Calculated properties

Q: What does DFT (PBEsol) give for the Ti vacancy on the Si/Ti-terminated (001) surface of C49 TiSi$_{2}$ (ideal cut) (remark: not checked against measurements; a lower form of the defect may exist; may not be converged with the cell's size; this ideal face wouldn't be stable in equilibrium)?
A: The effective energy of formation at 300 °C with respect to the bulk stoichiometric crystal is 0.83 eV.

Q: What does DFT (PBEsol) give for the Ti adatom on Al/Ti-terminated D022 Al3Ti(112) (ideal cut) (remark: not checked against measurements; its lowest form is Ti on Al's site plus Al adatom; uses lower magnetic states in which it wasn't relaxed; this ideal face wouldn't be stable in equilibrium)?
A: The effective energy of formation at 300 °C with respect to the bulk stoichiometric crystal is 2.08 eV.

Q: What does DFT (PBEsol) give for the Al vacancy on Al/Ti-terminated Cmmm Al2Ti(010) (ideal cut, lowest-energy termination, with the a axis shorter than b) (remark: not checked against measurements)?
A: The effective energy of formation at 300 °C with respect to the bulk stoichiometric crystal is 1.62 eV.

Task: estimate the DFT (PBEsol) result for aluminum–tantalum divacancy in Al-Ta compound Al$_{3}$Ta (space group #139) (D022 structure) (remark: the same calculation in r2SCAN missed its lab check on diffusion in compounds).
Answer: effective formation energy at 300 °C and exact stoichiometry 2.79 eV

Q: What does r2SCAN meta-GGA give for the Al adatom on Al-terminated C15 Al2Lu(111) (ideal cut, lowest-energy termination) (remark: not checked against measurements; uses lower magnetic states in which it wasn't relaxed)?
A: The effective energy of formation at 300 °C with respect to the bulk stoichiometric crystal is 1.00 eV.

Task: estimate the RPBE result for a vacant aluminum site in Ni-Al compound Ni$_{5}$Al$_{3}$ (space group #65) (with the a axis shorter than b) (remark: the same calculation in r2SCAN missed its lab check on diffusion in compounds).
Answer: effective formation energy at 300 °C and exact stoichiometry 1.33 eV

Q: What does RPBE give for Lu adatom on L12 Al$_{3}$Lu(111) (Al/Lu-terminated) (ideal cut) (remark: not checked against measurements; this ideal face wouldn't be stable in equilibrium)?
A: The effective energy of formation at 300 °C with respect to the bulk stoichiometric crystal is 1.20 eV.

Q: What does r2SCAN meta-GGA give for the Ni adatom on Al/Ni-terminated D513 Ni2Al3(11-20) (ideal cut) (remark: not checked against measurements; uses lower magnetic states in which it wasn't relaxed; this ideal face wouldn't be stable in equilibrium)?
A: The effective energy of formation at 300 °C with respect to the bulk stoichiometric crystal is 0.30 eV.

Task: estimate the r2SCAN meta-GGA result for Si–vacancy pair on the V sublattice in vanadium silicide VSi$_{2}$ (space group #180) (remark: this method missed its lab check on diffusion in compounds; uses lower magnetic states in which it wasn't relaxed).
Answer: effective formation energy at 300 °C and exact stoichiometry 5.23 eV

Task: estimate the DFT (PBEsol) result for the Ru vacancy on the Ru/Si-terminated (110) surface of CsCl-type RuSi (ideal cut) (remark: not checked against measurements).
Answer: effective energy of formation at 300 °C with respect to the bulk stoichiometric crystal 0.41 eV

Q: What does r2SCAN meta-GGA give for a vacant titanium site in titanium silicide TiSi (space group #62) (remark: this method missed its lab check on diffusion in compounds)?
A: The effective formation energy at 300 °C and exact stoichiometry is 2.31 eV.

Q: What does RPBE give for the Ca vacancy on Ca-terminated CrB-type CaSi(110) (ideal cut, lowest-energy termination) (remark: not checked against measurements; uses lower magnetic states in which it wasn't relaxed; this ideal face wouldn't be stable in equilibrium)?
A: The effective energy of formation at 300 °C with respect to the bulk stoichiometric crystal is 0.05 eV.